AsI (No. 12)
functional: r²SCAN+rVV10
4s-projected electron count per As site in the occupied bands: 1.9
band center ε_4s − E_VBM of occupied As states: -10.28 eV
4p-projected electron count per As site in the occupied bands: 3.0
5p-projected electron count per I site in the occupied bands: 5.1
band center ε_5p − E_VBM of occupied I states: -2.58 eV